DFT results

1. near-interfacial V_O in an amorphous HfO2/Al2O3 bilayer, both layers amorphous, 0.1 Å into the amorphous Al2O3 from interface 1, at a site bonded to 1 Al + 2 Hf: r2SCAN meta-GGA (remark: one site in one model; one charge is only metastable; the glass itself may hold the carrier; the defect moves or rebonds away from this site; a nearby site is lower; a lower state of another sort isn't counted; a lower structure may be missing; the same calculation in HSE06 missed its lab check) Et − Ev (+2/+1), a-HfO2 5.03 eV
2. C_Hf near the a-HfO2/a-SiO2 interface, 0.1 Å into the amorphous SiO2 from interface 2, at a site bonded to 7 O: r2SCAN meta-GGA (remark: one site in one model; includes a wider rearrangement of the stack; involves a charge at which the stack's own anions bond to each other; not converged with the cell's size; its depth differs with its charge; the same calculation in HSE06 missed its lab check) Et − Ev (+2/0), a-HfO2 0.22 eV